1. tetragonal Nb5Ge3, biaxial ε∥ = -1.5%, (110) plane: DFT (PBE) out-of-plane strain normal to (110) 1.119 %
2. Na3CuO3 (P42/mnm), -0.75% biaxial strain in the (110) plane: DFT (PBEsol) out-of-plane strain normal to (110) 0.432 %